{"formula": "rocksalt MgS", "case": "start: r²SCAN", "xc": "GW (G0W0 from r2SCAN)", "calculated band gap [eV]": 4.78}
{"formula": "ThTi3O8", "sg": "P2/c", "xc": "HSE", "calculated band gap [eV]": 4.44}